{"formula": "Ta6SeS", "sg": "#200", "xc": "DFT-LDA", "remark": "doubtful: the cell and its end members may not have kept one structure", "energy relative to the composition-weighted average of Ta3Se and Ta3S in their Pm-3n forms [meV per atom]": 6.740}